First-principles data

GGA-PBEsol predicts that a neutral sulfur-site vacancy (next to 1 Ta and 2 W) in a sheet of TaWMoS6 (27-atom cell) has a density of electronic states g(E) within roughly 0.4 eV on either side of the Fermi level of 0.435 states/eV per atom.
GGA-PBEsol gives Hf4CN3 in Cmmm, orthorhombic (remark: doubtful) a density of electronic states g(E) within roughly 0.4 eV on either side of the Fermi level of 0.245 states/eV per atom.
r²SCAN predicts that an aluminum-on-silicon substitution (5-fold site) in LaIrSi3 in I4mm, tetragonal (3.7% Al) has a density of electronic states g(E) within roughly 0.4 eV on either side of the Fermi level of 0.299 states/eV per atom.
LDA gives WPdSi in P-62m a density of electronic states g(E) within roughly 0.4 eV on either side of the Fermi level of 0.620 states/eV per atom.
optB88-vdW predicts that an antimony-on-tellurium substitution (site 2 of 4) in TaW3Se4Te4 in P3m1, trigonal (1 in 12) has a density of electronic states g(E) within roughly 0.4 eV on either side of the Fermi level of 0.400 states/eV per atom.
LDA predicts that a 2D form of Hf3ZrSn4Te16 has a density of electronic states g(E) within roughly 0.4 eV on either side of the Fermi level of 0.407 states/eV per atom and an alloy formation energy referenced to the corresponding ZrSnTe4 and HfSnTe4 sheets of -0.066 meV per atom.
GGA-PBE gives TaNbAsP in Imm2, orthorhombic a density of electronic states g(E) within roughly 0.4 eV on either side of the Fermi level of 0.238 states/eV per atom.
vdW-DF-cx gives a tin-on-zinc substitution in Zn2Al5 in C2/m, monoclinic (under +1.5% of biaxial strain in the (001) plane ({311} on the underlying cubic axes), 1 in 10) a density of electronic states g(E) within roughly 0.4 eV on either side of the Fermi level of 0.368 states/eV per atom.
PBE+D3(BJ) gives a neutral vanadium-site vacancy in VTaSe4 in P-6m2, hexagonal (24-atom cell) a density of electronic states g(E) within roughly 0.4 eV on either side of the Fermi level of 0.683 states/eV per atom.
r²SCAN gives Si4GeC2Sn in Cm, monoclinic a density of electronic states g(E) within roughly 0.4 eV on either side of the Fermi level of 0.107 states/eV per atom.
GGA-PBEsol predicts that nickel antimony sulfide in P2_13, cubic has a density of electronic states g(E) within roughly 0.4 eV on either side of the Fermi level of 0.433 states/eV per atom.
rSCAN predicts that a boron-on-carbon substitution (site 2 of 6) in NbSi2C3 in P3m1, trigonal (16.7% B) has a density of electronic states g(E) within roughly 0.4 eV on either side of the Fermi level of 0.224 states/eV per atom.
GFN1-xTB (tight binding) gives SnGeCSi5 in Cm a density of electronic states g(E) within roughly 0.4 eV on either side of the Fermi level of 0.169 states/eV per atom and a maximum phonon frequency at Γ (simulation cell) of 633.5 cm⁻¹.
GGA-PBE gives P substituting for N (next to 2 Hf and 4 Ti) in HfTi4N5 in C2/m (1 in 15) a density of electronic states g(E) within roughly 0.4 eV on either side of the Fermi level of 0.407 states/eV per atom.
PBE+D3(BJ) gives an antimony-on-tellurium substitution in Hf3SSe4Te in P3m1, trigonal (1 in 4) a density of electronic states g(E) within roughly 0.4 eV on either side of the Fermi level of 0.199 states/eV per atom.
GGA-PBE predicts that neutral titanium on the niobium site in TiNbSi4 in F222, orthorhombic (36-atom cell) has a density of electronic states g(E) within roughly 0.4 eV on either side of the Fermi level of 0.277 states/eV per atom.